DFT results

We ran HSE06 hybrid DFT on LuMn₂C₂ [Fddd] and found that its volume per atom is 10.9 Å3/atom. We ran vdW-DF-C09 on Co₂Ni₃Cu₂ [Cm] and found that its net magnetization is 0.69 μB/atom. We ran DFT (PBEsol) on La₃Bi₇ [Cmmm] and found that its enthalpy of formation is -0.69 eV/atom. When a two-dimensional crystal of TaSnPtS₆ [Cm] (2 monolayers) is calculated with r2SCAN+rVV10, the avg. NN distance rNN is 2.429 Å, the thickness between the outermost atoms is 8.608 Å and the average spacing between neighboring layers is 5.731 Å.